Simulation summary

Task: estimate the DFT (r2SCAN) result for orthorhombic CaZr₂TeO₈ [Cmmm].
Answer: ΔE_f -2.80 eV atom⁻¹

Task: estimate the DFT-LDA result for tetragonal CsBaP [P4/nmm] (remark: doubtful: it includes the strain energy of another functional's geometry).
Answer: ΔE_f -0.69 eV atom⁻¹